When CaCmV2O6 [Pc] is calculated with r2SCAN+U, the mean electron effective mass is 3.00 electron masses.